First-principles data

Calculations on the S interstitial (Sᵢ) in CoSi₂ (space group Fm3̄m) with r2SCAN + defect scattering theory (remark: not checked against measurements) yield a Δρ0/c in the dilute limit of 7.35 μΩ cm per at.%.
With r2SCAN + defect scattering theory, we obtain for Rh incorporated on the Ti sublattice (Rh_{Ti}) in TiSi₂ (space group Fddd) (cell axes in order of increasing length a, b, c) (remark: not checked against measurements) a Tr(Δρ0)/(3c) (c → 0) of 33.1 μΩ cm per at.%, a dρ_0,a/dc (c → 0) of 29.3 μΩ cm per at.%, a dilute-limit defect resistivity per at.% for current along b of 34.7 μΩ cm per at.% and a dilute-limit defect resistivity per at.% for current along c of 35.4 μΩ cm per at.%.